r2SCAN run on Hf5Sc3P8 (R-3m, no. 166) finished: mean interband ε2 from 800 to 2500 nm = 9.2
r2SCAN run on Pt5YSb (P4/mmm, no. 123) finished: mean interband ε2 from 800 to 2500 nm = 32